{"formula": "antipolar Pbca phase of HfO₂ with 6.25% Sn substitution on the cation sublattice", "case": "film constrained in plane to the (001) net of the polar phase, biaxially strained by +2%, own lowest-energy orientation, alloy modeled by one Hf₃₀Sn₂O₆₄ SQS", "xc": "r²SCAN+rVV10", "average QTAIM atomic charge of Sn [e]": 2.58, "average QTAIM atomic charge of Hf [e]": 2.73, "average QTAIM atomic charge of O [e]": -1.36}